First-principles data

At the GGA-PBEsol level, trigonal Ga<sub>3</sub>AlP<sub>2</sub>As<sub>2</sub> (No. 156) (under uniaxial strain of +0.8% in the [1-100] direction) (remark: doubtful) shows a static k value of 13.0.

At the LDA+U level, rhombohedral Cu<sub>3</sub>VS<sub>3</sub>Te (No. 160) shows a static k value of 8.3.

According to r²SCAN, monoclinic YAsS<sub>2</sub> (No. 8) (remark: doubtful) has a static k value of 11.2.

At the GGA-PBEsol level, LiNbO3-type MgTiO<sub>3</sub> shows a static k value of 23.4. As measured, MgTiO3 (R-3) has a static permittivity of 16 (ceramic, at 1 MHz).